Simulation summary

[DFT-PBE] YScB2O6 (R-3), +3% biaxial strain in the (0001) plane: orientationally averaged effective hole mass (harmonic average) = 1.771 m0, energy relative to the unstrained structure = 17.09 meV/atom, average of the two in-plane principal stresses (tension taken as positive) = 8.300 GPa
[DFT (LDA)] Ge1 Hf1 N8 Si4 (R3m, No. 160), (10-10) biaxial strain, ε = -1%: orientationally averaged effective hole mass (harmonic average) = 0.735 m0, energy relative to the unstrained structure = 3.545 meV/atom, average of the two in-plane principal stresses (tension taken as positive) = -5.982 GPa
[TPSS] In1 N2 Y1 (R-3m, No. 166), fixed ScInN2 cell (remark: doubtful): orientationally averaged effective hole mass (harmonic average) = 0.409 m0
[DFT-PBE] As3 Rb5 Sr2 (I4/mmm, No. 139), fixed K5Sr2As3 cell (remark: doubtful: the gap is so narrow that the bands may be inverted): orientationally averaged effective hole mass (harmonic average) = 0.458 m0
[DFT-PBEsol] Mo1 O6 W1 (Cmcm, No. 63), ordered Cmcm structure with 100% unlike-atom pairs (remark: doubtful: the gap is so narrow that the bands may be inverted): orientationally averaged effective hole mass (harmonic average) = 2.414 m0
[DFT-PBE] 4H-zinc sulphide, (0001) biaxial strain, ε = +3%: orientationally averaged effective hole mass (harmonic average) = 0.393 m0, energy relative to the unstrained structure = 14.93 meV/atom, average of the two in-plane principal stresses (tension taken as positive) = 3.923 GPa; vs observed: unstrained ZnS (phase not stated): hole mass = 0.57 m_e (average weighted mass)
[DFT-PBEsol] Tl4Cl7 (R-3m), at 4 GPa: orientationally averaged effective hole mass (harmonic average) = 1.340 m0
[DFT-PBE] zirconium titanate (Pmmm, No. 47): orientationally averaged effective hole mass (harmonic average) = 2.411 m0
[DFT (r2SCAN)] NaFeSn2O6 (C2/c), -1.6% biaxial strain in the (001) plane (remark: not the ground state): orientationally averaged effective hole mass (harmonic average) = 2.145 m0, max. atomic spin moment ms = 4.119 μ_B, energy relative to the unstrained structure = 2.313 meV/atom, average of the two in-plane principal stresses (tension taken as positive) = -1.549 GPa
[DFT-PBEsol] CsCuO2 (Cmcm) (remark: doubtful): orientationally averaged effective hole mass (harmonic average) = 3.649 m0
[DFT (r2SCAN)] Hf1 O6 Pb2 Zr1 (P4mm, No. 99): orientationally averaged effective hole mass (harmonic average) = 0.580 m0
[DFT-PBE] Hf1 O6 Zr2 (P-3m1, No. 164), pressure: 8 GPa: orientationally averaged effective hole mass (harmonic average) = 0.716 m0
[DFT (r2SCAN)] Ba2 O6 Sr1 Te1 (R-3, No. 148): orientationally averaged effective hole mass (harmonic average) = 3.672 m0
[GLLB-SC] Li5 O5 Sb1 (C2/m, No. 12) (remark: doubtful): orientationally averaged effective hole mass (harmonic average) = 1.563 m0
[DFT-PBEsol] Al1 As1 Ga1 P1 (P3m1, No. 156), (0001) biaxial strain, ε = -0.5%: orientationally averaged effective hole mass (harmonic average) = 0.209 m0, energy relative to the unstrained structure = 0.668 meV/atom, average of the two in-plane principal stresses (tension taken as positive) = -0.914 GPa
[r2SCAN+rVV10] Ba1 Hf1 O7 Ti2 (Imma, No. 74), pressure: 4 GPa (remark: doubtful: the result may have an error that comes from the set-up or the analysis): orientationally averaged effective hole mass (harmonic average) = 0.708 m0
[DFT-PBEsol] SnSi6C7 (R3m): orientationally averaged effective hole mass (harmonic average) = 0.608 m0
[DFT-PBE] Au1 K1 Te5 (Ibam, No. 72): orientationally averaged effective hole mass (harmonic average) = 0.380 m0
[GLLB-SC] As1 Ba3 O8 P1 (R3m, No. 160), ε_[0001] = +1.5%, uniaxial (remark: doubtful): orientationally averaged effective hole mass (harmonic average) = 3.073 m0
[GLLB-SC] O6 Si2 Zr1 (C2, No. 5), ε_[100] = -1%, uniaxial (remark: doubtful): orientationally averaged effective hole mass (harmonic average) = 6.616 m0
[mBJ] Ge2 Mg1 O6 Zn1 (R3, No. 146), ε_[11-20] = -2.4%, uniaxial: orientationally averaged effective hole mass (harmonic average) = 2.250 m0
[DFT-PBEsol] Pb2HfTiO6 (Fm-3m), -1.2% uniaxial strain along [110] (remark: doubtful): orientationally averaged effective hole mass (harmonic average) = 0.438 m0
[revPBE+D3(BJ)] anatase-type stannic oxide (remark: doubtful): orientationally averaged effective hole mass (harmonic average) = 3.192 m0
[DFT-PBE] ScAlN2 (P-4m2): orientationally averaged effective hole mass (harmonic average) = 1.948 m0
[DFT-PBEsol] Ca1 Hf1 O6 Sn1 Sr1 (F-43m, No. 216) (remark: doubtful): orientationally averaged effective hole mass (harmonic average) = 1.168 m0
[DFT-PBEsol] Ge1 O8 Si2 Sn1 (P3, No. 143) (remark: doubtful): orientationally averaged effective hole mass (harmonic average) = 2.981 m0
[WC] Na3 Nb1 S4 (P-43m, No. 215) (remark: doubtful): orientationally averaged effective hole mass (harmonic average) = 4.092 m0
[MS2] Br1 Cl1 H4 Mg1 O2 (Cm, No. 8) (remark: doubtful): orientationally averaged effective hole mass (harmonic average) = 1.631 m0
[DFT-PBE] CdZnW2O8 (P2), -1.2% uniaxial strain along [100] (remark: doubtful): orientationally averaged effective hole mass (harmonic average) = 1.622 m0
[DFT-PBEsol] Cd3 Mg1 Se3 Te1 (P3m1, No. 156), uniaxial strain ∥ [11-20]: +1.5%, transverse dimensions constant: orientationally averaged effective hole mass (harmonic average) = 0.305 m0, energy relative to the unstrained structure = 1.110 meV/atom, stress along the uniaxial loading direction (positive for tension) = 0.981 GPa
[DFT-PBEsol] Al2 La1 Lu1 O6 (Pm, No. 6): orientationally averaged effective hole mass (harmonic average) = 1.649 m0
[PW91] aluminium niobate (P21/c, No. 14), pressure: 9 GPa: orientationally averaged effective hole mass (harmonic average) = 1.601 m0